First-principles data

| Formula | Case | Functional | Remark | Result |
|---|---|---|---|---|
| isolated system of one neutral barium atom and one neutral tungsten atom | lowest state found, E$_{int}$/V$_{nn}$, with V$_{nn}$ the nuclear repulsion energy | scalar-relativistic r2SCAN | not checked against measurements; lacks spin-orbit coupling, which matters here | screening function at an interatomic distance of 2 Å 7.97e-05; screening function at an interatomic distance of 2.2 Å 7.23e-06; screening function at an interatomic distance of 2.4 Å -3.14e-05; screening function at an interatomic distance of 2.6 Å -5e-05 |
| an isolated pair of neutral Ne and Br atoms | lowest electronic state found, the interaction energy over the bare nuclei's repulsion | scalar-relativistic r2SCAN | not checked against measurements | screening function at an interatomic distance of 2.8 Å 9.92e-06 |
| isolated system of one neutral bromine atom and one neutral yttrium atom | lowest state found, E$_{int}$/V$_{nn}$, with V$_{nn}$ the nuclear repulsion energy | scalar-relativistic r2SCAN | not checked against measurements | screening function at an interatomic distance of 2.2 Å -0.000396 |
| isolated system of one neutral cadmium atom and one neutral platinum atom | lowest state found, E$_{int}$/V$_{nn}$, with V$_{nn}$ the nuclear repulsion energy | scalar-relativistic r2SCAN | not checked against measurements; lacks spin-orbit coupling, which matters here | screening function at an interatomic distance of 1.1 Å 0.00385; screening function at an interatomic distance of 1.2 Å 0.00272; screening function at an interatomic distance of 1.3 Å 0.00190; screening function at an interatomic distance of 1.4 Å 0.00132; screening function at an interatomic distance of 1.5 Å 0.000901; screening function at an interatomic distance of 1.6 Å 0.000599 |